DFT results

r²SCAN predicts that Ru at the Cu(111)/α-quartz SiO2(0001) coincidence interface with O-terminated SiO2 (most stable site, one solute atom per 0.66 nm², matched at 4:1 surface cells, rotated by 0°, SiO2 strained by 2.8% and 2.8%) (remark: an idealized interface, with no sites tried inside the SiO2) has a shortest Ru-Cu distance from the solute of 2.47 Å, a Bader charge of the Ru solute of -0.22 e, a Hirshfeld magnetic moment of the Ru solute of 0.00 μB and a Voronoi volume of the Ru solute of 11.6 Å³.